First-principles data

Crystal & Symmetry & System & Theory & Remark & Electronic dielectric constant with a scissor shift to the HSE06 band gap & Static dielectric constant with the band gap corrected to the HSE06 value \\
\hline
LiNdO$_2$ & No. 14 & - & PBEsol, with the gap widened to HSE06's & 4f levels left out & 3.9 & 18.9 \\
CdSc$_2$Se$_4$ & No. 227 & - & PBEsol, with the gap widened to HSE06's & - & 7.4 & 17.1 \\
Cd$_2$ZnS$_3$ & No. 44 & - & PBEsol, with the gap widened to HSE06's & - & 5.3 & 9.0 \\
LiScO$_2$ & No. 166 & carriers: electrons & PBEsol, with the gap widened to HSE06's & - & 3.6 & 22.8 \\
monoclinic Ag$_2$CO$_3$ & - & - & PBEsol, with the gap widened to HSE06's & - & 4.1 & 15.5 \\
Ag$_2$WS$_4$ & No. 121 & - & PBEsol, with the gap widened to HSE06's & - & 5.9 & 6.4 \\
RhAsS & No. 198 & - & PBEsol, with the gap widened to HSE06's & - & 15.6 & 19.9 \\
3R-ZrCl$_2$ & - & - & PBEsol, with the gap widened to HSE06's & - & 8.2 & 8.5 \\
YInN$_2$ & No. 51 & - & PBEsol, with the gap widened to HSE06's & - & 6.7 & 36.4 \\
chalcopyrite AgGaS2 & I-42d & - & PBEsol, with the gap widened to HSE06's & - & 6.0 & 9.0 \\
AgMg$_2$AlTe$_4$ & No. 121 & carriers: electrons & PBEsol, with the gap widened to HSE06's & - & 6.0 & 8.2 \\
PtS$_2$ & No. 166 & carriers: electrons & PBEsol, with the gap widened to HSE06's & - & 10.1 & 10.8 \\
InAl$_3$N$_4$ & No. 8 & - & PBEsol, with the gap widened to HSE06's & - & 4.6 & 8.8 \\
zinc blende MgSe & - & - & PBEsol, with the gap widened to HSE06's & - & 4.2 & 6.7 \\
AlGeO3 & C2/m & carriers: electrons & PBEsol, with the gap widened to HSE06's & - & 3.4 & 12.1 \\
Cu$_2$GaBS$_4$ & No. 82 & - & PBEsol, with the gap widened to HSE06's & - & 6.9 & 9.0 \\
zinc blende BeS & No. 216 & - & PBEsol, with the gap widened to HSE06's & - & 4.8 & 6.8 \\
CsRbO$_2$ & No. 189 & - & PBEsol, with the gap widened to HSE06's & - & 2.8 & 8.9 \\
SnS$_2$ & No. 137 & - & PBEsol, with the gap widened to HSE06's & - & 5.6 & 10.0 \\
BaPo & Fm-3m & - & PBEsol, with the gap widened to HSE06's & - & 6.1 & 13.1 \\
ZnAlSbTe & No. 160 & - & PBEsol, with the gap widened to HSE06's & - & 9.6 & 12.0 \\
CsRb(SH)$_2$ & No. 87 & - & PBEsol, with the gap widened to HSE06's & - & 3.2 & 9.7 \\
CoAsS & No. 198 & - & PBEsol, with the gap widened to HSE06's & - & 18.6 & 26.0 \\
AgHg$_2$AlS$_4$ & No. 121 & - & PBEsol, with the gap widened to HSE06's & - & 6.5 & 14.3 \\